Computed values

compound & space group & case & method & result \\
\hline
Zr2AlN & P63/mmc & neutral N vacancy, 32-atom cell & PBEsol & DOS within ~0.4 eV of E$_{F}$ 0.499 states/eV per atom \\
Au$_{2}$P$_{3}$ & C2/m, No. 12 & Te atom occupying a P lattice site (4-fold site), 8.33% Te substitution & PBEsol & unit-cell edge length a 5.858 Å; unit-cell parameter b 14.71 Å; c-axis lattice parameter 4.777 Å; average nearest-neighbor distance at the 4-coordinate dopant site 2.595 Å; volumetric strain based on volume per atom 4.942 % \\
AgCs2F6Ga & Fm-3m, No. 225 & (110) slab, 9.5 Å thick & PBE & average nearest-neighbor distance 2.213 Å; slab thickness between the outermost nuclei 8.818 Å; shortest interatomic distance 1.861 Å \\
TiMo & Cmmm & (010) surface, 6.9 Å film & WC & DOS within ~0.2 eV of E$_{F}$ 1.178 states/eV per atom \\